According to DFT-r2SCAN, hexagonal ScPd2Al in P63/mmc has a net moment of 0.00 μB per atom.